DFT results

At the r2SCAN+rVV10 level, diamond(100)-(2×1), with one H on each dimer atom, after adsorbing 15.8 O per nm² (1.01 nm² supercell) (remark: from a provisional projection) shows an avg. ICOHP (C–C back bonds, intact), before modification, surface C binding 1 added O of -10.07 eV and a mean ICOHP per intact C–C back bond in the modified surface, surface C carrying 1 added O of -10.04 eV.